formula & symmetry & case & theory & remark & defect formation energy [eV] \\
\hline
Zr8C3N5 & P1 & neutral C vacancy (site 3 of 3), 32-atom cell, from the pure elements & r2SCAN & doubtful: it includes the strain energy of another functional's geometry & 1.7 \\
alpha-Zr & P63/mmc & neutral Zr interstitial, 36-atom cell, from the pure elements & MEAM (force field) & - & 5.6 \\
MnNaSb & P4/nmm & neutral Sb-on-Na antisite (SbNa), vs. pure elements, 24 atoms/cell & SevenNet-0 (machine-learned potential) & - & 0.6 \\
Ga2Al2N3Sb & Pm & neutral Ga vacancy (next to 1 N), 32-atom cell, from the pure elements & r2SCAN & - & 0.8 \\